Simulation summary

monoclinic HfO₂, carbon replacing oxygen adjacent to lanthanum replacing hafnium, 4-fold Hf-coordinated O site, mean distance 2.20 Å, total magnetic moment 0 μB for q = -1 and 1 μB for q = -2, metastable configuration for q = -2 / HSE06 hybrid DFT (remark: a lower electronic state was found; from an extrapolated curve; such barriers missed their lab check, and real ones can be far lower) / classical electron capture barrier at charge -1 from the configuration coordinate diagram 0.13 eV / Marcus barrier for electron capture in charge state -1 0.03 eV
OH-terminated α-cristobalite SiO₂(101) with 4.9 OH nm⁻² as single silanols, reaction In-O-H* + ZnEt2 → In-O-ZnEt* + C2H6 (next cycle's ligand exchange; following O-H* + InMe3 → O-InMe2* + CH4 and then O-InMe2* + H2O → O-InMe(OH)* + CH4 and then O-InMe(OH)* + H2O → O-In(OH)2* + CH4; the grafted In is bonded to one O and one OH of the surface), cell area 1.63 nm² / transition-state theory on r2SCAN+rVV10 (remark: this method missed its lab check on barriers; the starting surface has a lower form) / log10 of the gas-surface reaction rate per available site (s⁻¹) at a reactant partial pressure of 1 Torr and 100 °C 1.1 / log10 of the gas-surface reaction rate per available site (s⁻¹) at a reactant partial pressure of 1 Torr and 200 °C 0.8 / log10 of the gas-surface reaction rate per available site (s⁻¹) at a reactant partial pressure of 1 Torr and 300 °C 0.7 / log10 of the gas-surface reaction rate per available site (s⁻¹) at a reactant partial pressure of 1 Torr and 400 °C 0.6 / log10 k for the surface reaction of the adsorbed reactant (k in s⁻¹, 100 °C) 3.6 / log10 k for the surface reaction of the adsorbed reactant (k in s⁻¹, 200 °C) 5.3
Si(001) with an overlayer of Si₃N₄, N atom (bonded to 3 Si at 1.68 to 1.72 Å; 3.4 Å from the defect's centre; 3.8 Å into the amorphous Si3N4 from the other interface) at interstitial H (charge +1; 4.2 Å into the amorphous Si3N4 from the interface) in a stack / HSE06 hybrid DFT (remark: one small model of the interface) / net charge on N from ground-state IAO population analysis -1.15 e
the aqueous cleavage of the Si-O bond of Si(CH3)3-OH (a cluster model of a low-k organosilicate) by water (helped by H3PO4), 3 further explicit waters, etchant at 1 mol/L, associative path / ωB97M-V/C-PCM//B3LYP-D4 (remark: this method missed its lab check) / ΔG(separated reactants → reactant complex) at 25 °C 29.1 kJ mol⁻¹ / relative Gibbs energy of TS1 (Si-O bond forming and H transfer, 25 °C, separated reactants taken as zero) 82.9 kJ mol⁻¹ / Gibbs free energy change for forming the intermediate adduct from the separated reactants at 25 °C 85.0 kJ mol⁻¹ / product-complex free energy at 25 °C, referenced to the free reactants 12.8 kJ mol⁻¹
Si-I, technetium at a substitutional site, net magnetization 1 μB (q = 0), 0 μB (q = -1) / r2SCAN meta-GGA (remark: this method missed its lab check) / (0/-1) CTL above the VBM 0.20 eV / (0/-1) CTL below the CBM 0.58 eV [expt.: Si (Fd-3m): defect level below the conduction band 0.07 eV (for Tc, acceptor)]
β-phase Si₃N₄(0001) with surface group densities of 6.0 nm⁻² (NH₂) and 6.0 nm⁻² (NH), reaction Hf-N-H* + Si2Cl6 → Hf-N-Si(SiCl3)Cl2* + HCl (next cycle's ligand exchange; following N-H* + HfCl4 → N-HfCl3* + HCl and then N-HfCl3* + NH3 → N-HfCl2(NH2)* + HCl and then N-HfCl2(NH2)* + NH3 → N-HfCl(NH2)2* + HCl and then N-HfCl(NH2)2* + NH3 → N-Hf(NH2)3* + HCl; the grafted Hf is bonded to one N and two NH2 of the surface; SiCl3 = trichlorosilyl), 1.50 nm² supercell / ωB97M-V//r2SCAN+rVV10 (remark: r2SCAN+rVV10 missed its lab check on barriers; a higher saddle may lie on the way; a lower path may exist; the path ends above the lowest product, and the step's own rise may be far lower) / overall energy barrier including desorption (largest rise from any state to a later one) 1.20 eV
H₂O₂-mediated cleavage of the Si-N bond of the silicon nitride cluster model SiF₃-N(SiH₃)₂ in water, the O-O bond of H₂O₂ staying intact, microsolvated by 3 extra waters, 1 mol/L etchant, associative route / r2SCAN-D4/SMD//B3LYP-D4 (remark: this method missed its lab check; ωB97M-V's Si-N barriers are far below those from measured etch rates) / Gibbs free energy of activation ΔG‡ at 25 °C for the greatest climb from the reactants or any previously reached minimum 50.9 kJ mol⁻¹ / log10 of the reaction rate per bond in 1/s from the Eyring equation at 25 °C with 1 M etchant 3.9
amorphous 10:1:1 indium-gallium-zinc oxide, O atom (bonded to 4 In and 1 Zn; to 3 In without the defect; 3.55 Å from the defect) at an O vacancy holding one H (charge -1; as H on metal; the missing O was bonded to 2 In and 1 Ga; nearest metals In at 1.6 Å, In at 2.1 Å, Ga at 2.4 Å, Zn at 3.6 Å and In at 3.9 Å) / r2SCAN meta-GGA (remark: such values missed their lab check; a learned potential made the glass; it may ionize in a larger cell; metals trap two of the electrons, and in HSE06 such forms are almost never as stable as charge +1) / NQCC C_Q for ¹⁷O 3.95 MHz / EFG asymmetry parameter η 0.30
NH₂NH on NH-precovered Ru(101̄5) (8.9 NH/nm²), supercell area of 1.35 nm² / rev-vdW-DF2 / minimum adsorbate–surface N–Ru distance 2.04 Å / r_max(N–H), adsorbate-internal bonds 1.03 Å / internal N-N bond length of the adsorbate 1.42 Å
the reaction O2* → 2 O* on Rh(111) precovered with 3.0 PF3 per nm², 1.01 nm² cell / harmonic transition-state theory on rev-vdW-DF2 (remark: this method missed its lab check on clean surfaces' barriers; any barrier to entering the layer is left out) / log10 of the probability of reaction per impinging gas molecule at 300 °C, provided the layer does not block it 0.0
the reaction Ti(N(CH3)2)2Cl* → Ti(N(CH3)2)Cl* + N(CH3)2* on Si/Ti-terminated C54-TiSi2(131) (axes a < b < c) / harmonic transition-state theory on r2SCAN+rVV10//rev-vdW-DF2 (remark: the same calculation in rev-vdW-DF2 missed its lab check on barriers) / log₁₀ of the forward rate constant kf (s⁻¹) at 200 °C 0.2 / log₁₀ of the forward rate constant kf (s⁻¹) at 300 °C 2.5 / log₁₀ of the forward rate constant kf (s⁻¹) at 400 °C 4.2 / log10 of the site-normalized backward rate constant in s⁻¹ at unit coverages, 300 °C 2.3
Co occupying Al sites at the coincidence-lattice interface of Al₃Sc(111) against N-terminated TaN(0001) (WC structure), most stable site, solute coverage 1 atom per 0.87 nm², 1:4 coincidence cell, 0° rotation, TaN strained -1.6% and -1.6% / r2SCAN meta-GGA (remark: an idealized interface, with no sites tried inside the TaN) / closest Co-Sc separation at the solute atom 2.71 Å / closest Co-Al separation at the solute atom 2.77 Å / Bader charge of the Co solute -1.14 e / Hirshfeld-projected local moment on the Co impurity atom 1.38 μB / atomic volume of the Co solute (Voronoi) 16.0 Å³
C (Fd3̄m, cubic), B substituting for C at an intrinsic stacking fault (ISF) on (111), 0 charge state, its own carrier present, heavy-doping regime / r2SCAN (VASP) (remark: not checked against measurements) / segregation energy at the site closest to the fault plane (negative = bound) -0.201 eV
cubic BAs, rhodium replacing boron / G₀W₀@r2SCAN + r2SCAN relaxation energies (remark: less sure for a partly filled d or f shell; may be too deep; not converged with the cell's size; not checked against measurements) / (0/-1) CTL above the VBM 1.56 eV
NiSi (Pnma, orthorhombic), scandium diffusing by the vacancy mechanism, Ni-substitutional, in a pair with V_Ni, axes chosen so that c > a > b / optB86b-vdW on r2SCAN geometries (remark: not checked against measurements; the host rearranges differently round the pair and the lone vacancy; in the lowest pair an atom of Si has filled the Ni vacancy and left its own site empty) / solute–vacancy binding enthalpy at 0 K (positive when the pair is bound) 0.86 eV
hexagonal La₂O₃, yttrium replacing lanthanum adjacent to an interstitial hydrogen atom, charge 0, spin 1/2, about Cs symmetry, nucleus: O with 1 Y at 2.24 Å, 3 La at 2.38 to 2.46 Å and 1 H at 2.56 Å, 2.56 Å from the atom with the most spin / HSE06 hybrid DFT (remark: this charge is never the stable one) / isotropic hyperfine parameter a for ¹⁷O -8.61 MHz / uniaxial hyperfine constant b of the oxygen-17 nucleus (A∥ = a + 2b) -6.72 MHz / CQ(¹⁷O) -0.43 MHz / EFG asymmetry parameter η 0.47 / net unpaired spin inside the atomic Voronoi polyhedron 0.037 electrons / net s-electron spin within the atom's projector augmented-wave sphere 0.001 electrons
Mo3Si (Pm-3n), Pd on Mo's site / r2SCAN meta-GGA (remark: not checked against measurements) / Pd impurity formation energy, referenced to bulk Pd and bulk Mo 1.50 eV
5-atom Re cluster on the bare RuAl(110) surface, energetically best mounded or standing shape / DFT (PBEsol) / shortest Re-Re bond length in the cluster 2.42 Å / shortest distance to a surface Ru atom 2.40 Å / total Bader charge of the cluster -0.96 e / ms of the cluster (Hirshfeld, net) 0.0 μB / E_adh, frozen free-cluster reference (positive = bound) 16.12 eV
bare (0001)-oriented titanium surface, ordered monolayer of the carboxylic acid C9H18O2 (R-COOH → RCOO* + ½ H2, R = octyl), 2-molecule cell, 3.85 molecules/nm² / BEEF-vdW on rev-vdW-DF2 geometries (remark: not checked against measurements; r2SCAN+rVV10's magnetism here may be an artefact; a carboxylate has bent over, and binds through its carbon too; without spin, though the layer may be magnetic) / grafting energy per molecule from the vapour onto the ungrafted surface (favourable when negative) -4.88 eV
Ta₄N₅ (I4/m, tetragonal), cadmium replacing nitrogen, most stable of the symmetry-inequivalent sites, chemical-potential limits from the pure elements or the onset of spontaneous vacancies, other compounds neglected / RPBE on r2SCAN geometries (remark: not checked against measurements) / solution energy of Cd under Ta-rich conditions, relative to bulk Cd 3.62 eV / solution energy of Cd under N-rich conditions, relative to bulk Cd 5.04 eV
MgO (Fm-3m), Ga on Mg's site, net spin 0 μB at charge +1 and 1 μB at charge 0 / DD-r2SCAN (remark: one charge is never the lowest (negative U); such values missed their lab check) / Franck–Condon relaxation energy in charge state +1 after a vertical transition from charge state 0 2.02 eV / Huang–Rhys factor for lattice relaxation after the charge-state change 0 → +1, evaluated in charge state +1 27 / effective phonon energy ħΩ in charge state +1, along the +1/0 configuration coordinate 73 meV / effective phonon energy ħΩ in charge state 0, along the +1/0 configuration coordinate 67 meV / spectral width of the emission at T = 0 K (h⁺ capture, initial q = 0) 0.89 eV
the reaction N2O* → N2* + O* on Mo(110) precovered with 1.8 CH2CHCHCH2 per nm², 1.12 nm² cell / harmonic transition-state theory on RPBE//rev-vdW-DF2 (remark: the layer has a lower arrangement that the search missed; the layer rearranges into a higher form than its reference, and a lower one may exist; no saddle, as the path falls straight to the products) / log10 of the site-normalized backward rate constant in s⁻¹ at unit coverages, 300 °C -15.6 / log10 of the probability of reaction per impinging gas molecule at 300 °C, provided the layer does not block it 0.0
beta-Ga₂O₃, magnesium replacing gallium adjacent to a gallium-site vacancy, first Ga site 4-coordinate by O, mean 1.84 Å, second Ga site 6-coordinate by O, mean 2.00 Å, spin-only moments 2 μB (charge -2) and 1 μB (charge -3), charge -2 in a higher-lying local minimum / HISS (remark: the pair isn't bound at some charges; an unsure charge correction; its two charges lie on unlike sites) / mass-weighted atomic displacement between the relaxed -2 and -3 charge states 2.97 amu^½ Å / largest atomic displacement between the -2 and -3 charge states 0.18 Å
4H-SiC (P6₃mc, hexagonal), native carbon interstitial adjacent to an interstitial oxygen atom, net magnetization 1 μB (q = -1), 0 μB (q = -2) / r2SCAN + one-dimensional multiphonon theory with HSE06 coupling (remark: such values missed their lab check badly, and real capture can be far faster) / electron trapping cross-section at 300 K, direct multiphonon mechanism, trap charge -1 before capture 7.5e-21 cm²